Simulation summary

InGa6P7 (Imm2)
functional: GFN1-xTB (tight binding)
atomic volume: 22.8 Å³/atom

LiCuAl2Se4 (I-4)
functional: MS0
atomic volume: 22.2 Å³/atom